r2SCAN+rVV10 predicts that lanthanum and phosphorus co-doped Hf₀.₅Zr₀.₅O₂, monoclinic P21/c polymorph, 6.25% and 6.25% of cation sites respectively (stress-free, one quasi-random Hf14Zr14La2P2O64 cell) (remark: not checked against measurements) has an average high-frequency dielectric constant ε∞ of 4.56.